Formula  Space group  System  Functional  Result
monoclinic EuCu(SeO3)2  C2/c  -  HSE06  calculated band gap 0.15 eV
monoclinic V2MoO8  C2/m  hole-type charge carriers  HSE06 + SOC  Seebeck coefficient at 900 K (doping 1e+18 per cm³) -303 μV/K; Seebeck coefficient at 900 K (doping 1e+19 per cm³) 419 μV/K; Seebeck coefficient at 900 K (doping 1e+20 per cm³) 423 μV/K; Seebeck coefficient at 900 K (doping 1e+21 per cm³) 229 μV/K
triclinic Ag2VO2(AsO4)  P-1  Si-for-vanadium substitution (Si_V)  r2SCAN with HSE06 band edges  transition level above valence band (0/-1) 1.32 eV
rhombohedral AgHg3SbO6  R-3c  -  r2SCAN  field gradient Vzz (Hg) -60.5 ×10²¹ V/m²; field gradient's asymmetry (Hg) 0.11; quadrupole coupling size (Hg) 566 MHz; highest NQR line (Hg) 284 MHz